an isolated pair of neutral O and In atoms, lowest electronic state found, head-on collision, by centre-of-mass energy | scalar-relativistic MP2 (remark: not checked against measurements) | distance of closest approach (at 1 eV): 1.469 Å | distance of closest approach (at 3 eV): 1.417 Å | distance of closest approach (at 10 eV): 1.300 Å | distance of closest approach (at 30 eV): 1.131 Å | distance of closest approach (at 100 eV): 0.892 Å | distance of closest approach (at 300 eV): 0.671 Å
Si:ZrO2, tetragonal P42/nmc, 6.25% cation-site substitution with 1.56% O-site vacancies that are not charge-compensated, unstressed, disorder represented by a single Zr30Si2O63 quasirandom cell | LDA (remark: not checked against measurements) | shortest edge of the pseudocubic cell: 5.012 Å | middle edge of the pseudocubic cell: 5.046 Å | longest edge of the pseudocubic cell: 5.058 Å
gas-phase dissociative electron attachment e⁻ + AgMe → Ag⁻ + CH3 | r2SCAN-D4//ωB97X-D3(BJ) (remark: not checked against measurements) | thermochemical threshold energy at 0 K: 0.52 eV
Ti on free-standing 1L h-BN with a V_B whose 3 under-coordinated rim atoms are replaced by O | HSE06+rVV10 on r2SCAN+rVV10 geometries (remark: the same calculation in r2SCAN+rVV10 missed its lab check) | binding energy (at its deepest site, against the free atom, positive if bound): 0.98 eV | energy relative to the free atom (at the transition state for passing through): 0.79 eV | energy relative to an adatom on the pristine sheet (at its deepest site): -0.28 eV | energy relative to an adatom on the pristine sheet (at the transition state for passing through): 1.49 eV
the reaction tmm* + O* → CH2C(CH)CH2* + OH* on Ru(0001), tmm: trimethylenemethane | optB88-vdW//rev-vdW-DF2 (remark: the same calculation in rev-vdW-DF2 missed its lab check) | activation barrier from the separately adsorbed reactants: 2.02 eV
CH3O adlayer on the Ni(111) surface, surface cell area 0.85 nm² | rev-vdW-DF2 (remark: the surface itself rearranges; at best metastable in rev-vdW-DF2; a forced packing, past saturation) | work function (11.8 per nm²): 4.03 eV | mean Bader charge per adsorbate (11.8 per nm²): -0.51 e
wurtzite BeO [No. 186], As interstitial (As(i)) | DD-RSH-CAM (remark: this charge state isn't settled) | distance from the As atom to its nearest neighbour, O (charge +5): 1.77 Å | distance from the As atom to its nearest neighbour, O (charge +3): 1.77 Å | distance from the As atom to its nearest neighbour, O (charge +1): 1.79 Å | distance from the As atom to its nearest neighbour, O (charge 0): 1.76 Å | distance from the As atom to its nearest neighbour, O (charge -1): 1.80 Å
a-In–Ga–Zn–O with cation ratio In:Ga:Zn = 1:1:2, O atom (bonded to 2 In and 1 Zn at 1.95 to 2.18 Å), pristine structure from quench run 5 | HSE06 on r2SCAN geometries (remark: such values missed their lab check; a learned potential made the glass) | quadrupole coupling C_Q of ¹⁷O: 5.11 MHz
Na + Bi system (two neutral atoms in free space), state: lowest found, energy reference: free atoms | scalar-relativistic Hartree-Fock (remark: not checked against measurements; lacks spin-orbit coupling, which matters here) | interaction energy (1.5 Å apart): 18.48 eV | interaction energy (1.6 Å apart): 13.44 eV | interaction energy (1.8 Å apart): 7.308 eV | interaction energy (2 Å apart): 4.012 eV | interaction energy (2.2 Å apart): 2.052 eV | interaction energy (2.4 Å apart): 0.844 eV
clean bixbyite In2O3(111) surface, adsorbed product of the step SiMe3(NMe2) → SiMe3* + NMe2*, θ = 0.56 nm⁻² | r2SCAN on r2SCAN+rVV10 geometries (remark: the product may have lower forms) | shift of the vacuum level by the adsorbate (relative to the adsorbate-free surface): -0.50 eV
gaseous Si(CF3)Cl2, name: dichloro(trifluoromethyl)silicon | CCSD(T)//ωB97X-D3(BJ) | adiabatic electron affinity: 3.09 eV
HCHO adsorbed on the Ir (211) facet | optB88-vdW//rev-vdW-DF2 (remark: the same calculation in rev-vdW-DF2 missed its lab check on binding energies) | harmonic free energy of adsorption at 10 Pa (200 °C): -0.48 eV | harmonic free energy of adsorption at 10 Pa (300 °C): -0.22 eV | harmonic free energy of adsorption at 10 Pa (400 °C): 0.03 eV
gas-phase reaction IrCl → Ir + Cl | a collision-limit estimate on ωB97M(2)//PBE0-D3(BJ) (remark: not checked against measurements; spin-orbit coupling is treated only roughly) | log10 of an upper bound on the high-pressure rate constant in s⁻¹ (200 °C): -22.0 | log10 of an upper bound on the high-pressure rate constant in s⁻¹ (300 °C): -15.6 | log10 of an upper bound on the high-pressure rate constant in s⁻¹ (400 °C): -11.0
gaseous MoCl4(OiPr), name: tetrachloro(isopropoxo)molybdenum | PBE0-D3(BJ)//ωB97X-D3(BJ) (remark: not checked against measurements; the ion is at best metastable) | adiabatic ionization energy: 8.40 eV
Al(CH3CH(CH2)CH3)Cl* → AlCl* + CH3CH(CH2)CH3* on the Al-terminated Al3Ti(110) surface | harmonic transition-state theory on optB88-vdW//rev-vdW-DF2 (remark: the same calculation in rev-vdW-DF2 missed its lab check on barriers) | log10 of the forward rate constant in s⁻¹ (200 °C): 8.0 | log10 of the forward rate constant in s⁻¹ (300 °C): 8.8 | log10 of the forward rate constant in s⁻¹ (400 °C): 9.3 | log10 of the backward rate constant in s⁻¹ (300 °C, per site at unit coverages): 12.4
beta-Si3N4 [P63/m], As on Si's site, charge -2, spin 1/2, about C1 symmetry, nucleus: Si with 4 N at 1.71 to 1.77 Å, 3.11 Å from the atom with the most spin | HSE06 (remark: this charge is never the stable one) | net spin on the atom (in its Voronoi cell): 0.004 electrons | net s spin on the atom (in its PAW sphere): 0.002 electrons | net p spin on the atom (in its PAW sphere): 0.001 electrons
monoclinic HfO2, substitutional Mn on the Hf site (Mn(Hf)), spin state with total moment 4 μB for defect charge +1 and 3 μB for defect charge 0 | DD-r2SCAN (remark: the spin is unsure; the host also self-traps holes; such values missed their lab check) | vertical photoionization energy (hole release from charge +1): 2.29 eV
59°-misoriented asymmetric (-9 3 4)/(7 -1 -16) grain boundary in C11b-phase MoSi2 | r2SCAN + Landauer transport (remark: this method missed its lab check on pure metals' clean boundaries; sensitive to the cell, as the crystal has few channels; a form of nearly equal energy has another resistance) | specific resistance: 20.9 fΩ m² | mean electron reflection probability (incident from the (-9 3 4) grain): 70.5 % | mean electron reflection probability (incident from the (7 -1 -16) grain): 74.7 % | Landauer conductance per area: 0.03469 ×10¹⁵ S/m²
a free-standing (111) film of 5 cation layers cut from polar orthorhombic (Pca21) ZrO2, polar axis c, bare | one-shot HSE06 on r2SCAN+rVV10 orbitals and geometries (remark: not checked against measurements; the k-mesh can miss a band edge) | electron affinity (from the bulk band edge, polarization's positive face): 1.87 eV | electron affinity (from the bulk band edge, polarization's negative face): 3.30 eV
cyclo-CH(O)CHCHCHCH_ads at the Co(0001) surface | r2SCAN+rVV10//rev-vdW-DF2 (remark: the same calculation in rev-vdW-DF2 missed its lab check) | formation energy (against H2O(g), CH4(g) and H2(g)): 5.37 eV
triclinic ordered Hf0.5Zr0.5O2 [No. 2], substitutional Au on the Hf site (Au(Hf)), chemically ordered alloy | HSE06 | distance from the Au atom to its nearest neighbour, O (charge -3): 1.98 Å | displacement of the Au atom from the lattice site (charge -3): 1.21 Å
t-ZrO2 (space group P42/nmc) with 6.25% Ce placed in adjacent cation planes in turn, the planes perpendicular to b of the polar phase, Zr30Ce2O64 cell at its equilibrium lattice parameters | PBEsol (remark: the same calculation in r2SCAN+rVV10 missed its lab check) | mean static permittivity (at fixed strain): 50.0 | lowest principal static permittivity (at fixed strain): 21.1 | middle principal static permittivity (at fixed strain): 63.5 | highest principal static permittivity (at fixed strain): 65.3
Sn at the Mo/α-Al2O3 coincidence phase boundary, (110) plane of Mo against the Al-terminated (0001) plane of α-Al2O3, areal solute density 1/0.77 nm⁻², commensurate 11:4 surface cells, θ = 7.1°, ε(Al2O3) = 2.4%, -3.9% | PBEsol (remark: the same calculation in r2SCAN missed its lab check; an idealized interface, with no sites tried inside the Al2O3; the cell's two interfaces act on each other across the thin layer) | Rice-Wang change in the work of separation per solute atom (negative if embrittling) (solute on the Mo fracture surface): -1.88 eV
α-cristobalite SiO2 (101) with silanol number αOH = 4.9 nm⁻² (single silanols), C atom (in C7H11HfN; bonded to 3 H and N; one of 2 alike) of the adsorbed product of the step O-Hf(C5H5)(NMe2)2* + H → O-Hf(C5H5)(NMe2)* + HNMe2 (earlier: HfCp(NMe2)3 binds at O-H and loses NMe2 as HNMe2), θ = 0.61 nm⁻² | HSE06 ΔSCF on r2SCAN+rVV10 geometries (remark: not checked against measurements; the product may have lower forms) | core-level C 1s binding-energy shift (relative to C bonded to 3 H and N in gaseous HfCp(NMe2)3): -0.32 eV
gas-phase reaction Mo(MeCp)(CO)2(NO) → Mo(CO)2(NO) + MeCp | a collision-limit estimate on PBE0-D3(BJ) (remark: not checked against measurements) | log10 of an upper bound on the high-pressure rate constant in s⁻¹ (200 °C): -31.5 | log10 of an upper bound on the high-pressure rate constant in s⁻¹ (300 °C): -22.3 | log10 of an upper bound on the high-pressure rate constant in s⁻¹ (400 °C): -15.9
reaction Cu(cod)* + O* → Cu* + cyclo[CH(O)CH2CH2CHCHCH2CH2CH]* on Cu(111), cod: 1,5-cyclooctadiene | r2SCAN+rVV10//rev-vdW-DF2 (remark: the same calculation in rev-vdW-DF2 missed its lab check; the saddle is only one stage's, and another may be higher; the barrier may be too low, as DFT didn't follow the whole path; DFT didn't follow the whole path) | activation barrier from the separately adsorbed reactants: 1.34 eV
gas-phase reaction ZrCl3(NiPr2) → ZrCl3(NHiPr) + propene | r2SCAN-D4//PBE0-D3(BJ) (remark: not checked against measurements) | reaction enthalpy at 298 K: 80.0 kJ/mol
CH3NCCH2/IrSi(011), Si-terminated, axes b < a < c | rev-vdW-DF2 | zero-point energy change on adsorption: 0.1 eV | net Bader charge on the adsorbate: -1.02 e | work function change on adsorption (one adsorbate per 1.57 nm²): -0.57 eV | highest harmonic wavenumber of the adsorbate: 3037 cm-1
gas-phase reaction Y(OMe)3 + H2O → Y(OH)(OMe)2 + MeOH | ωB97M(2)//PBE0-D3(BJ) (remark: not checked against measurements) | reaction enthalpy at 298 K: 5.2 kJ/mol
a-In–Ga–Zn–O with cation ratio In:Ga:Zn = 4:2:3, O atom (bonded to 3 In and 1 Zn; 3.47 Å from the defect) at interstitial H (charge -1; as a hydroxyl; nearest metals In at 2.6 Å, In at 2.8 Å, Zn at 2.8 Å, In at 2.9 Å and Zn at 3.0 Å) | HSE06 on r2SCAN geometries (remark: such values missed their lab check; a learned potential made the glass; it may ionize in a larger cell; metals trap two of the electrons, and in HSE06 such forms are almost never as stable as charge +1) | quadrupole coupling C_Q of ¹⁷O: 2.80 MHz
Si(001) with an overlayer of SiO2 (model 4), O atom (bonded to 2 Si at 1.61 Å with an angle of 142°; 2.5 Å into the amorphous SiO2 from the interface) in a stack | HSE06 ΔSCF (remark: atoms' shifts narrowly missed their lab check; one small model of the interface) | core-level O 1s binding-energy shift (relative to the mean line inside the amorphous SiO2): -0.21 eV
(0001)-oriented 4H-SiC bearing a single OH on every first-layer Si, following ligand exchange of OH for F at an areal density of 3.1 × 10¹⁴ cm⁻², removal of one surface atom as SiF(g), 0.98 nm² surface cell | r2SCAN+rVV10 (remark: not checked against measurements; an upper bound; on the hexagonally stacked one of this polytype's two terraces; the starting surface has a lower form) | removal energy (at the easiest site found, with any ligands taken from the surface): 9.70 eV